Compound  System  Method  Bond length from Ce to the ligand's O on N [Å]  Ce–ligand carbonyl O bond length [Å]  d_min(Ce–OH2) [Å]  Largest Ce–O_w bond distance [Å]
aqueous [Ce(C2H4NO2)(H2O)6]²⁺  dodecahedral, doublet, ligand bound by 1 O on N and 1 carbonyl O, protonated at amide N; ligand, in any protonation state: acetohydroxamate  B3LYP-D4/C-PCM with no outer waters  2.395  2.461  2.583  2.628